Simulation summary

Q: What does r²SCAN give for ErPdP (space group Pnma)?
A: The mean Bader basin volume (Er) is 14.5 Å³, the mean Bader basin volume (Pd) is 18.2 Å³ and the mean Bader basin volume (P) is 19.5 Å³.

Task: estimate the r2SCAN + SOC result for α-MgCl₂.
Answer: valence spin splitting 0.00 meV, valence spin splitting coefficient α 0.00 eV Å, conduction spin splitting 0.00 meV and conduction spin splitting coefficient α 0.00 eV Å

Task: estimate the HSE result for Cu2Sn2Cl7 (space group C2/m).
Answer: calculated band gap 1.05 eV

Q: What does r²SCAN give for KCoMnS₃ (space group P2₁/m)?
A: The net magnetic moment is 0.00 μB per atom.

Task: estimate the r²SCAN result for PaCuGeO (space group P4/nmm).
Answer: mean Bader charge (Pa) 2.24 e, mean Bader charge (Cu) -0.12 e, mean Bader charge (Ge) -0.81 e and mean Bader charge (O) -1.31 e

Task: estimate the r2SCAN+rVV10 shifted to the HSE06 gap result for C₄H₈ClN₅ (space group P-1).
Answer: onset of direct absorption at 1 per μm 4.89 eV, calculated onset above band gap 0.08 eV, onset of direct absorption at 10 per μm 5.18 eV, direct absorption at 589 nm 0.00 per μm and efficiency of an ideal solar cell 0.5 μm thick by direct absorption 0.0 %

Q: What does r²SCAN give for CrFeCoNi (space group Pm)?
A: The states at the Fermi level per eV per atom of its element (Cr 3d) is 0.61, the states at the Fermi level per eV per atom of its element (Fe 3d) is 0.66, the states at the Fermi level per eV per atom of its element (Co 3d) is 0.66 and the states at the Fermi level per eV per atom of its element (Ni 3d) is 0.52.

Task: estimate the r2SCAN + SOC result for Ca₂AlTaO₆ (space group P4mm).
Answer: valence spin splitting 0.00 meV and conduction spin splitting 0.00 meV